compound, system, functional, remark, result
α-cristobalite SiO2(101) with 4.9 single silanols per nm², "etch step (*O)3Si(OH) + COF2(g) → (*O)3SiF + COF(OH)(g) (COF2 replacing OH), 1.63 nm² cell", HSE06-D3(BJ)//r2SCAN+rVV10, not checked against measurements, "adsorption energy E_ads prior to reaction, with negative values for exothermic adsorption -0.40 eV; ΔE_r from isolated reactants to desorbed products -0.72 eV; ΔE_rxn (separated reactants → adsorbed products, before desorption) -1.42 eV; desorption energy of the volatile product 0.70 eV"
clean silicon (001) 2×1 surface under an equibiaxial in-plane strain of −1.5%, "reaction SiH3CH3(g) → SiH2CH3* + H* (dissociative adsorption) at the two atoms of one dimer (bare Si and bare Si), slab model with a 2.29 nm² lateral cell", HSE06-D3(BJ)//r2SCAN+rVV10, not checked against measurements, E_ads of the unreacted molecule (negative = bound) -0.69 eV; energy change on going from the separated reactants to the product -2.41 eV
"fluorinated monoclinic ZrO2(-111), with 18.0 F per nm²", "ligand transfer F* + Hacac → acac* + HF, which hands acac to a top Zr atom (originally bonded to 5 F and 3 O), 1.33 nm² cell", ωB97M-V//r2SCAN+rVV10, "not checked against measurements; the starting site has a lower form; the surface is metastable, as it has a lower form", "adsorption energy E_ads prior to reaction, with negative values for exothermic adsorption -1.38 eV; ΔE_rxn (separated reactants → separated products, lowest-energy surface configuration found) -0.61 eV"
"Si0.5Ge0.5(100)-(2×1), with one Cl on each dimer atom", "etch step (*Si)2GeCl2 + HCl(g) → (*Si)GeCl3 + *SiH (HCl breaking the Ge-Si back bond; once the site has reacted with 1 Cl2), initial bond lengths at one Ge site: Ge–Cl 2.14 and 2.24 Å, Ge–Si 2.37 and 2.46 Å, cell area 1.22 nm²", HSE06-D3(BJ)//r2SCAN+rVV10 with a ωB97M-V cluster correction, not checked against measurements; includes the strain of a crowded layer; one random arrangement of the alloy, "adsorption energy E_ads prior to reaction, with negative values for exothermic adsorption -0.18 eV; energy change from the separated reactants to the product -0.88 eV"